DFT results

crystal, space group, case, functional, result
TiMo2Si2C5, P3m1, "In substituting for Si (site 1 of 2), 1 in 8", r²SCAN+D3(BJ)-ATM, substitution energy 2.47 eV
nickel indium tin antimonide (Ni6In2Sn3Sb), Pmm2, -, r²SCAN+rVV10, density of electronic states g(E) within roughly 0.4 eV on either side of the Fermi level 0.552 states/eV per atom